Sc substituting for Ge in half-Heusler TiPtGe (F-43m) (1 in 8) was studied in PBEsol+DMFT, where its maximum long-time d-shell magnetic moment in the paramagnetic phase equals 0.318 Bohr magnetons and its maximum instantaneous local moment of a d shell equals 1.621 Bohr magnetons.

Fe substituting for Cu in Hf4CuZn (P4/mmm) (1 in 4) was studied in PBEsol+DMFT, where its maximum long-time d-shell magnetic moment in the paramagnetic phase equals 0.605 Bohr magnetons and its maximum instantaneous local moment of a d shell equals 1.795 Bohr magnetons.

TaRuB (Pmma) was studied in PBEsol+DMFT, where its maximum long-time d-shell magnetic moment in the paramagnetic phase equals 0.113 Bohr magnetons and its maximum instantaneous local moment of a d shell equals 1.515 Bohr magnetons.

O at the C position (next to 6 Zr) in Zr5TiC6 (P-1) (substitution level 1/18) was studied in PBEsol+DMFT, where its maximum long-time d-shell magnetic moment in the paramagnetic phase equals 0.043 Bohr magnetons and its maximum instantaneous local moment of a d shell equals 1.478 Bohr magnetons.

Au at the Pt position (next to 11 Pt and 1 Ti) in TiPt8 (I4/mmm) (x_Au = 12.5%) was studied in PBEsol+DMFT, where its maximum long-time d-shell magnetic moment in the paramagnetic phase equals 0.050 Bohr magnetons and its maximum instantaneous local moment of a d shell equals 1.542 Bohr magnetons.

MnIr3 (I4/mmm) was studied in PBEsol+DMFT, where its maximum long-time d-shell magnetic moment in the paramagnetic phase equals 2.549 Bohr magnetons and its maximum instantaneous local moment of a d shell equals 3.051 Bohr magnetons.

oP10-CrB4 was studied in PBEsol+DMFT, where its maximum long-time d-shell magnetic moment in the paramagnetic phase equals 0.068 Bohr magnetons, its maximum instantaneous local moment of a d shell equals 1.768 Bohr magnetons and its ratio of the quasiparticle effective mass to the band mass equals 1.108.

Within PBEsol+DMFT, a neutral Al-on-Ta antisite in LiTaCoAl (F-43m) (32-atom cell) is found to have a maximum long-time d-shell magnetic moment in the paramagnetic phase of 0.113 Bohr magnetons and a maximum instantaneous local moment of a d shell of 1.318 Bohr magnetons.

Zr at the Fe position in awaruite (Ni3Fe) (substitution level 1/8) was studied in PBEsol+DMFT, where its maximum long-time d-shell magnetic moment in the paramagnetic phase equals 2.625 Bohr magnetons and its maximum instantaneous local moment of a d shell equals 2.814 Bohr magnetons.

Within PBEsol+DMFT, Ca4Co3NiO4 (Fmmm) is found to have a maximum long-time d-shell magnetic moment in the paramagnetic phase of 1.148 Bohr magnetons and a maximum instantaneous local moment of a d shell of 1.469 Bohr magnetons.

Ti5SbP2 (I4/mcm) was studied in PBEsol+DMFT, where its maximum long-time d-shell magnetic moment in the paramagnetic phase equals 0.122 Bohr magnetons and its maximum instantaneous local moment of a d shell equals 1.664 Bohr magnetons.

Within PBEsol+DMFT, FePt2Ni8 (C2/m) is found to have a maximum long-time d-shell magnetic moment in the paramagnetic phase of 2.621 Bohr magnetons and a maximum instantaneous local moment of a d shell of 2.822 Bohr magnetons.